DFT results

## Eu4Bi2O in #139
r²SCAN results
remark: the magnetic order is undecided
net magnetic moment μ: 4.00 μB per atom

## Hf2Al3C4 in #156
r²SCAN results
net magnetic moment μ: 0.00 μB per atom

## OsSe2 in #58
HSE06+D3 results
net magnetic moment μ: 0.00 μB per atom

## KLiSnAs2 in #119
HSEsol results
net magnetic moment μ: 0.00 μB per atom

## CsCd4As3 in #166
r²SCAN results
net magnetic moment μ: 0.00 μB per atom

## Mn2Be4As2Te3 in #119
r²SCAN results
net magnetic moment μ: 0.00 μB per atom

## NiGa5 in #140
r²SCAN results
net magnetic moment μ: 0.00 μB per atom

## HgCdO2 in #12
HSE06+D3 results
net magnetic moment μ: 0.00 μB per atom

## CsRb2P in #186
r²SCAN+rVV10 results
net magnetic moment μ: 0.00 μB per atom

## Ta2TeSe3 in P63mc
optB86b-vdW results
net magnetic moment μ: 0.00 μB per atom

## TaFe6Ge6 in #191
PBE results
net magnetic moment μ: 0.00 μB per atom

## K2Sr(CO3)2 in #166
r²SCAN+rVV10 results
net magnetic moment μ: 0.00 μB per atom

## ZnIr2Se4 in #227
r²SCAN results
net magnetic moment μ: 0.00 μB per atom

## GaAlP2 in #156
r²SCANh results
net magnetic moment μ: 0.00 μB per atom

## KScW2O8 in #164
HSE06 results
net magnetic moment μ: 0.00 μB per atom

## SrCoGe2O6 in #146
r²SCAN+U results
net magnetic moment μ: 0.00 μB per atom